r2SCAN meta-GGA run on amorphous InGaZnO4, In atom (bonded to 5 O; 3.35 Å from the defect) at interstitial H (charge -1; as a hydroxyl; nearest metals Ga at 2.4 Å, Zn at 2.7 Å, In at 2.7 Å, Ga at 2.9 Å and Ga at 3.0 Å) (remark: such values missed their lab check, which had only other elements; a learned potential made the glass; metals trap two of the electrons, and in HSE06 such forms are almost never as stable as charge +1; includes a lasting rearrangement of the glass) finished: C_Q (e²qQ/h) of ¹¹⁵In = 236 MHz, EFG asymmetry parameter η = 0.23